{"compound": "(0001) surface of InN, hydrogen-terminated away from the reaction site", "system": "reaction AlCH3(g) + NH2* → NH(AlH(CH3))* (insertion in a surface bond) at a surface In atom, three out of four top-layer atoms carry H, as does an In next to the site, 1.30 nm² simulation cell", "method": "r2SCAN+rVV10", "remark": "the surface rearranged as it relaxed", "length of the newly formed Al-N bond in the product [Å]": 1.77, "length of the newly formed Al-H bond in the product [Å]": 1.79}